{"compound": "rhombohedral indium gallium zinc oxide", "space_group": "R3m", "system": "point defect La_Ga, BTE-RTA at 300 K, ordered configuration, neutral defect density 1 × 10^20 cm^-3", "method": "HSE06 (partly with r2SCAN force constants) + T-matrix and Boltzmann transport", "remark": "the same calculation in r2SCAN missed its lab check; the real, disordered material conducts heat much less well", "mean free path below which phonons carry 50% of the heat [nm]": 200}
{"compound": "m-zirconium dioxide", "system": "Ga_Zr-Ta_Zr, charge -1, spin 1/2, about C1 symmetry, nucleus: Zr with 7 O at 2.06 to 2.33 Å, 3.27 Å from the atom with the most spin", "method": "DD-PBE0 on HSE06 geometries", "remark": "hardly checked against measurements for such a metal; the isotropic part lacks core polarization", "b(⁹¹Zr) (axial hf coupling, A∥ = a + 2b) [MHz]": 1.91}
{"compound": "bare α-Al2O3(1-102) slab", "system": "ordered monolayer of the carboxylic acid C7H6O2 (R-COOH → RCOO* + H*, R = phenyl, H* on a surface anion), 2.74 molecules per square nanometre, with 2 in the computational cell", "method": "rev-vdW-DF2", "remark": "this kind of calculation missed its lab check", "monolayer thickness (top atom of the uncoated surface to top atom of the molecules, excluding H) [Å]": 4.7}
{"compound": "the aqueous cleavage of the Ga-N bond of Ga(OH)2(H2O)-NHGa(OH)2(H2O) (a cluster model of GaN) by HCl", "system": "3 further explicit waters, etchant at 1 mol/L, its parts already together, a path on which the metal first binds the new group", "method": "LC-ωPBE-D3(BJ)/SMD//B3LYP-D4", "remark": "this method missed its lab check; includes the metal's uptake of water; the metal may hold too few waters; forms with a further bridge, which can be much lower, were left out", "Gibbs free energy of the reactant complex relative to the separated reactants at 25 °C [kJ/mol]": -31.0}
{"compound": "Si(OEt)4 adsorbed on hydroxylated rutile SnO2(110), with 4.7 terminal OH and 4.7 bridging OH per nm²", "system": "undissociated, 0.78 molecules/nm²", "method": "r2SCAN+rVV10", "shortest hydrogen bond donated by surface O-H groups, H···O distance [Å]": 1.86, "largest change in d(C–O) from the free to the adsorbed molecule [Å]": 0.015}
{"compound": "ordered Hf0.5Zr0.5O2", "space_group": "Pc", "system": "La_Zr-N_O, polar orthorhombic phase, Hf and Zr in alternate (001) planes, charge +1, spin 1/2, on the O site with 2 Hf and 2 Zr at a mean 2.19 Å, about C1 symmetry, nucleus: Hf with 7 O at 1.99 to 2.45 Å and 1 N at 2.14 Å, 2.14 Å from the atom with the most spin", "method": "HSE06", "remark": "the isotropic part lacks core polarization", "isotropic hyperfine coupling constant of ¹⁷⁷Hf [MHz]": -17.3, "dipolar ¹⁷⁷Hf hyperfine coupling constant T (A∥ = a_iso + 2T) [MHz]": -0.44}
{"compound": "clean Co(0001) surface", "system": "surface Co atom (bonded to 9 Co, and to C of the adsorbate; 0.1 Å above the adsorbate-free surface's top heavy atom; one of 3 alike) beside reacted ZnMe2 (split into CH3Zn (on Co) and CH3 (on Co)), θ = 1.19 nm⁻²", "method": "r2SCAN on r2SCAN+rVV10 geometries", "remark": "other products may be lower", "Q_Bader of Co (ground state) [e]": 0.12, "final-state partial charge on Co from Bader analysis, including the charge of the core hole [e]": -0.01, "local spin magnetic moment on Co in the ground state [μ_B]": 1.81, "Co local spin moment in the core-ionized state [μ_B]": 0.48}
{"compound": "monoclinic HfO2", "space_group": "P21/c", "system": "Mg on Hf's site next to W on Hf's site, charge +1, spin 1/2, about C1 symmetry, nucleus: W with 7 O at 1.80 to 2.24 Å, part of the defect, 3.7 Å from the atom with the most spin", "method": "DD-PBE0 on HSE06 geometries", "remark": "this charge is never the stable one", "Voronoi atomic spin population ρ [electrons]": -0.001}
{"compound": "non-crystalline In-Zn oxide of metal composition In:Zn = 2:1", "system": "O atom (bonded to 3 In; 3.95 Å from the defect) at an O vacancy holding one H (charge -1; as H on metal; the missing O was bonded to 2 In and 1 Zn; nearest metals In at 1.4 Å, In at 2.0 Å, Zn at 3.1 Å, Zn at 3.2 Å and In at 3.7 Å)", "method": "r2SCAN", "remark": "such values missed their lab check; a learned potential made the glass; metals trap two of the electrons, and in HSE06 such forms are almost never as stable as charge +1; includes a lasting rearrangement of the glass", "¹⁷O quadrupole coupling constant (C_Q) [MHz]": 3.19, "asymmetry parameter η of the electric field gradient tensor": 0.76}
{"compound": "Ge(100)-(2×1), with one SH and one H on each dimer, and every SH on the same side of the row", "system": "C atom (in C2H6In; bonded to 3 H and In; one of 2 alike) of the adsorbed product of the step S-H* + InMe3 → S-InMe2* + CH4, coverage 0.78 per nm²", "method": "r2SCAN ΔSCF on r2SCAN+rVV10 geometries", "remark": "not checked against measurements; the product may have lower forms", "C 1s core-level shift (CLS) referenced to C with 3 H and one In as bonded neighbors in the free TMIn molecule [eV]": -0.80, "initial-state part of the C 1s shift relative to C bonded to 3 H and In in gaseous InMe3 [eV]": 0.56, "final-state effect in the C 1s core-level binding energy shift with respect to C coordinated to 3 H and In in gas-phase TMIn [eV]": -1.36}
{"compound": "N-site-doped GaN (P63mc, [F]/([F]+[N]) = 2.78%, N_F = 1.2×10²¹ cm⁻³)", "system": "periodic charge-neutral dopants, lattice of the undoped crystal from r2SCAN, site point group m, no spin-orbit coupling", "method": "LAK on r2SCAN geometries", "remark": "not checked against measurements; another form is close in energy, and other methods may prefer it; the conduction band edge is ill-defined", "doping-induced energy shift of the bottom level of the split CB edge manifold [eV]": -1.782, "fraction of conduction-band-edge spectral weight in the lowest of the split levels [%]": 20, "doping-induced shift of the second-lowest level of the split conduction band edge [eV]": 0.359, "spectral weight of the second-lowest CBM-derived level [%]": 76}
{"compound": "clean Cu(111) surface", "system": "C atom (bonded to O and Ni, and to Cu of the surface; one of 3 alike) of intact adsorbed Ni(CO)4, θ = 1.14 nm⁻²", "method": "r2SCAN on r2SCAN+rVV10 geometries", "Q_Bader of C (ground state) [e]": 0.84, "final-state partial charge on C from Bader analysis, including the charge of the core hole [e]": 0.14, "Bader electrons gained by the adsorbate upon core-hole creation (overestimates the charge transfer)": 1.09}
{"compound": "clean W(100) surface", "system": "one impact of a neutral 25 eV He atom, 0 K slab, normal-incidence trajectory whose line lies 1.45 Å from one W at the top and 1.35 Å from another W 1.5 Å under the top", "method": "r2SCAN", "remark": "not checked against measurements; a longer run might end differently; one trajectory, not a mean", "lasting energy change of the relaxed slab holding the He and whatever left it, at rest, relative to the untouched slab and the free projectile [eV]": 6.04}
{"compound": "aqueous reduction [VOF5]²⁻ + H⁺ + e⁻ → [VF5(OH)]²⁻", "method": "r2SCAN-D4/SMD//B3LYP-D4 with no outer waters", "remark": "the same calculation in ωB97M-V/SMD missed its lab check; the method's mean absolute error on like measurements is 0.26 V", "standard electrode potential vs SHE [V]": 0.35}
{"compound": "CH3CH(CH3)OH* dissociation to CH3CH(CH2)OH* and H* on the Mo(110) surface with 2.3 preadsorbed EtCp ligands per nm²", "system": "simulation cell of 1.75 nm² in the surface plane", "method": "rev-vdW-DF2", "C-H separation at the saddle point for the dissociating bond [Å]": 1.51, "ν‡ (magnitude of the imaginary frequency, fixed slab) [1/cm]": 911, "q_Bader(ads) at the TS [e]": -0.43, "ΔE_ZPE‡ for the forward reaction [eV]": -0.15}
{"compound": "uncovered (111) face of CoSi2 with a terminal silicon–cobalt–silicon trilayer", "system": "surface Si atom (bonded to 3 Co and Si, and to I and Ti of the adsorbate; level with the adsorbate-free surface's top heavy atom) beside intact adsorbed TiI4, θ = 0.91 nm⁻²", "method": "PBEsol ΔSCF on r2SCAN+rVV10 geometries", "remark": "its lab check passed, but had no case like this; partly dissociated, with a bond stretched by over 18%; at best metastable, as a reacted form is lower", "Si 2p3/2 binding energy (referenced to the Fermi level, calibrated to one measured line) [eV]": 99.41, "binding energy offset of the silicon 2p3/2 photoemission peak from the substrate's own peak [eV]": -0.17}
{"compound": "HfO2/SiO2 on s-Si0.75Ge0.25(001) (pseudomorphic to Si)", "system": "O atom (bonded to 2 Si at 1.66 to 1.67 Å with an angle of 166°; 3.3 Å from the defect's centre; 2.8 Å into the amorphous SiO2 from the Si0.75Ge0.25/SiO2 interface at the channel's lower face) at a Si dangling bond (backed by two Ge and one Si) with Sb in place of the Si (charge 0; 0.2 Å into the Si0.75Ge0.25 from the Si0.75Ge0.25/SiO2 interface at the channel's lower face) in a stack", "method": "HSE06 ΔSCF", "remark": "atoms' shifts narrowly missed their lab check; one small model of the interface; the alloy is an ordered stand-in", "O 1s core-level shift (CLS) referenced to the same atom in the defect-free cell [eV]": -0.15}
{"compound": "non-crystalline Ga-Zn oxide of metal composition Ga:Zn = 1:1", "system": "Ga atom (with a share of the trapped electrons; neighbours O at 1.87, 1.90 and 1.99 Å; nearest metal Ga at 2.46 Å; 4.18 Å from the defect) at interstitial H (charge -1; as a hydroxyl; nearest metals Zn at 2.4 Å, Zn at 2.5 Å, Ga at 2.6 Å, Ga at 2.8 Å and Zn at 3.0 Å)", "method": "HSE06 ΔSCF on r2SCAN geometries", "remark": "not checked against measurements; a learned potential made the glass; metals trap two of the electrons; includes a lasting rearrangement of the glass; without the cell's charged background, about 0.2 eV higher per unit of positive charge", "Ga 2p XPS binding energy shift vs. the mean over Ga atoms in the defect-free film [eV]": -0.63}
{"compound": "bare TiN(111), ending in Ti", "system": "recoil ejection of Ti from the surface, PKA: outermost Ti with 3 Ti–N bonds to the surface, direction: outward normal, cell: 0.93 nm², temperature: 0 K", "method": "r2SCAN molecular dynamics", "remark": "not checked against measurements; r2SCAN probably overstates the slab's magnetism; the free atom's calculated spin isn't the real one's", "outward kinetic energy of the emitted titanium atom far from the surface, estimated for a recoil of 7.34 eV [eV]": 0.31, "outward kinetic energy of the emitted titanium atom far from the surface, estimated for a recoil of 9.763 eV [eV]": 2.77}
{"compound": "an extra La atom in amorphous Nb2O5", "system": "charge +3, mean over cells' lowest sites", "method": "r2SCAN", "remark": "this method missed its lab check; a learned potential made the glass", "minimum interatomic distance to La [Å]": 2.34}
{"compound": "rock-salt MgO with 2 Ti for Mg and 2 Mg vacancies in 16 formula units", "system": "lowest arrangement found, stress-free, space group C2/m, pseudocubic axes a ≤ b ≤ c", "method": "PBEsol on r2SCAN+rVV10 geometries", "remark": "not checked against measurements", "average a-axis dynamical effective charge of oxygen [e]": -2.13, "mean Born effective charge Z*_bb of O [e]": -2.10, "mean Z*_cc(O) [e]": -2.06}
{"compound": "rock-salt GaN co-doped with 4.17 at.% Be and 4.17 at.% Ti (cation basis)", "system": "no applied stress, one SQS realization with cell contents Ga44Be2Ti2N48", "method": "HSE06 on r2SCAN+rVV10 geometries", "remark": "the same calculation in r2SCAN+rVV10 missed its lab check", "energy referenced to the wurtzite polymorph [meV per formula unit]": 882.5}
{"compound": "shorted capacitor of polar (Pca21) Hf0.5Zr0.5O2 (001) on Ti-ended TiN(111) and under Pd(111)", "system": "8 cation planes thick, ordered alloy, rock-salt TiN and fcc Pd strained to fit the film, abrupt single-domain model, polarization counted from cubic fluorite, polarized toward the top interface, planes counted from the interface that the polarization points away from", "method": "r2SCAN+rVV10", "remark": "not checked against measurements; the top electrode is strained by up to 5.4%", "LDOS at E_F (cation plane 7) [per eV per cation]": 0.0097, "LDOS at E_F (cation plane 8) [per eV per cation]": 0.042}
{"compound": "initially bare GaN(10-10), after adsorbing 8.1 H per nm²", "system": "0.99 nm² cell", "method": "RPBE//r2SCAN+rVV10", "vacuum level shift relative to the unmodified surface, referenced to the electrostatic potential deep in the slab [eV]": -0.01}